Calculated properties

## ReCo3 (space group No. 194), on the lattice of ReIr3
MS1 results
remark: doubtful
density of states within about 0.2 eV of the Fermi energy: 0.754 states/eV per atom

## ordered Mg0.5Zn1.5La (space group No. 123), +4.5% shear strain between [110] and [001]
DFT-HSE06 results
density of states within about 0.2 eV of the Fermi energy: 0.715 states/eV per atom

## VTiMoS6 (space group No. 156), on the lattice of WTiMoS6
rVV10 results
degree of spin polarisation around EF: -33.20 %
largest single-site spin moment (m_max): 0.829 μ_B

## Ag4Hg2Sn2SeS3Te4 (space group Cm)
BEEF-vdW results
theoretical bandgap energy: 0.00 eV

## Zr7Te (space group No. 225)
BEEF-vdW results
heat of formation: -0.16 eV per atom

## Na2HgMnCl6 (space group No. 146), spins alternating (10-10) planes
DFT-r2SCAN results
magnetic moment: 0.00 μB per atom

## B3 beryllium telluride, +1.2% uniaxial strain along [110]
GLLB-SC results
harmonic mean of the directional hole effective masses: 0.305 mₑ

## KZnSbBr2Cl4 (space group No. 5)
M05 results
theoretical minimum direct band gap: 5.057 eV

## ordered Zn0.5Hg0.5S (space group No. 156), at 2 GPa
DFT-r2SCAN results
theoretical bandgap energy: 0.87 eV

## MgPd4Pt4 (space group No. 139)
EAM (force field) results
volume: 15.1 A^3/atom

## MgCdZn4O6 (space group No. 143)
LMBJ results
me*: 0.37 mₑ

## In2O, sheet
optB88-vdW results
softest optical mode frequency at q = 0 (negative if unstable): -91.37 cm^-1

## ordered Ge0.5Si0.5O2 (space group No. 113), +1.6% biaxial strain in the (100) plane
DFT-PBEsol results
remark: without LO-TO splitting
highest Γ-point phonon frequency: 854 cm^-1

## Zr3Pt2NiGe3 (space group P3m1), -1% biaxial strain in the (11-20) plane
r2SCAN+SOC results
volume: 18.4 A^3/atom

## ZrNbMo2Cr4C4 (space group No. 107), at 2.5 GPa
HISS results
theoretical bandgap energy: 0.00 eV

## Pd2B (space group Pnnm), -2.4% uniaxial strain along [010]
AM05 results
density of states within about 0.2 eV of the Fermi energy: 0.281 states/eV per atom